DFT results

| Compound | Method | Remark | Result |
|---|---|---|---|
| P63/mmc RhTe(10-11) on P42/mnm MgF2(110) | r2SCAN+rVV10 with HSE06 band edges | this method failed a lab check: a barrier's change between two metals on one substrate | Schottky barrier to the conduction band 3.30 eV; Schottky barrier to the valence band 6.33 eV |
| face-centered cubic Ag(100) on a monoclinic SrAl4O7(100) substrate | r2SCAN+rVV10 with HSE06 band edges | this method failed a lab check: a barrier's change between two metals on one substrate | Schottky barrier to the conduction band 1.99 eV; Schottky barrier to the valence band 3.60 eV |
| film of cubic Ca3SnO(100) on cubic SrS(100) | r2SCAN+rVV10 with HSE06 band edges | - | valence-band edge of Ca3SnO above that of SrS 3.83 eV; conduction-band edge of Ca3SnO above that of SrS 0.651 eV |
| MAX-phase V2GaC(0001) on top of fcc Cu(111) | r2SCAN+rVV10 | - | W_sep 4.21 J/m²; minimum distance across the interface d_min 2.44 angstrom; Φ(V2GaC) − Φ(Cu) -0.0568 eV |
| tetragonal TiAl3(001) on top of tetragonal ZrAl3(001) | r2SCAN+rVV10 | - | W_sep 3.30 J/m²; minimum distance across the interface d_min 2.59 angstrom; Φ(TiAl3) − Φ(ZrAl3) 0.116 eV |
| Sc2O3(110) (bixbyite type) with a CoAl(110) overlayer | r2SCAN+rVV10 with HSE06 band edges | - | Schottky barrier to the conduction band 1.83 eV |
| tetragonal FePt(100) on top of tetragonal CuGaS2(110) | r2SCAN+rVV10 | this method failed a lab check: work of separation | W_sep 1.71 J/m² |
| 1L MoSi2N4/NiSi2(110) | r2SCAN+rVV10 with HSE06 band edges | this method failed a lab check: a barrier's change between two contacts, against spectra | Schottky barrier to the conduction band 0.931 eV; Schottky barrier to the valence band 1.45 eV |
| W3Mn on amorphous Al2O3 | r2SCAN with HSE06 band edges | a learned potential made the glass; doubtful | Schottky barrier to the valence band 4.33 eV |
| GaSe/HfS2 van der Waals heterostructure | r2SCAN+rVV10 with HSE06 band edges | this method failed a lab check: barrier for holes | valence-band edge of HfS2 above that of GaSe -0.533 eV |
| MoSi2-type OsAl2(001) on top of hexagonal ZnO(10-10) | r2SCAN+rVV10 | - | W_sep 2.32 J/m²; minimum distance across the interface d_min 1.83 angstrom; dipole-induced potential shift at the interface -1.12 eV |
| hexagonal Mg(0001) on a cubic RbCaF3(100) substrate, lattice match 2 | r2SCAN+rVV10 with HSE06 band edges | this method failed a lab check: a barrier's change between two metals on one substrate | Schottky barrier to the conduction band 2.25 eV; Schottky barrier to the valence band 6.47 eV |
| BL NiPS3 | r2SCAN+rVV10 | - | normal stiffness 58.2 GPa/nm; interlayer sliding stiffness 14.1 GPa/nm; interlayer gap between outermost atomic planes 3.30 angstrom |
| Ni on SiGe(001) | r2SCAN | - | interfacial energy per unit area (γ_int) -0.876 J/m² |
| cubic InP(110) on top of hexagonal InGaO3(11-20) | r2SCAN+rVV10 | - | W_sep 1.12 J/m²; minimum distance across the interface d_min 2.10 angstrom; dipole-induced potential shift at the interface 0.927 eV |
| D03 LaMg3(100) on top of CsCl-type ThTe(100), lattice match 4 | r2SCAN+rVV10 | - | W_sep 2.44 J/m²; minimum distance across the interface d_min 3.37 angstrom; Φ(LaMg3) − Φ(ThTe) -0.492 eV |
| Ca-terminated CaZrO3(010) (orthorhombic perovskite type) with a Re(0001) overlayer | r2SCAN+rVV10 with HSE06 band edges | - | Schottky barrier to the conduction band 1.73 eV |
| Fm-3m Cs2TeCl6(100) on P21 HfZrO4(001) [ferroelectric hafnia (100)] | r2SCAN+rVV10 | - | W_sep 0.342 J/m²; minimum distance across the interface d_min 2.77 angstrom; dipole-induced potential shift at the interface -2.43 eV |
| η′-Cu6Sn5(110) on a hexagonal BN(0001) substrate | r2SCAN+rVV10 with HSE06 band edges | this method failed a lab check: a barrier's change between two metals on one substrate | Schottky barrier to the conduction band 2.23 eV; Schottky barrier to the valence band 3.29 eV |
| Pm-3m K3OI(100) on Fm-3m SrO(100) | r2SCAN+rVV10 | - | W_sep 0.900 J/m²; minimum distance across the interface d_min 2.51 angstrom; dipole-induced potential shift at the interface -0.679 eV |
| Pm-3n V3Sb(100) on Fm-3m Cu(100) | r2SCAN+rVV10 | - | W_sep 3.09 J/m²; minimum distance across the interface d_min 2.32 angstrom; Φ(V3Sb) − Φ(Cu) -0.907 eV |
| film of rhombohedral KLaO2(0001) on monoclinic MgV2O6(001) | r2SCAN+rVV10 with HSE06 band edges | - | valence-band edge of KLaO2 above that of MgV2O6 2.75 eV; conduction-band edge of KLaO2 above that of MgV2O6 3.89 eV |
| film of rhombohedral KErS2(10-11) on tetragonal CuGaS2(110) | r2SCAN+rVV10 with HSE06 band edges | 4f levels left out | valence-band edge of KErS2 above that of CuGaS2 -0.443 eV; conduction-band edge of KErS2 above that of CuGaS2 0.572 eV |
| PtSe2/ZrS2 van der Waals heterostructure | r2SCAN+rVV10 | - | binding energy E_b 14.4 meV/Å^2; van der Waals gap 3.36 angstrom; interface dipole (ID) -0.100 eV |